Computed values

Formula, System, Functional, Remark, "Energy of the transition state less that on the clean surface, both relative to the gas [eV]"
the reaction H2* + Cl* → HCl* + H* on Si-terminated CoSi2(111) precovered with 9.9 Cl per nm², 1.12 nm² cell, rev-vdW-DF2, "this method missed its lab check on clean surfaces' barriers; the layer has a lower arrangement that the search missed; the barrier may be too high, as the path starts above the reactants' lowest state; may include a further rebuilding of the surface; it binds differently on the clean surface", 1.82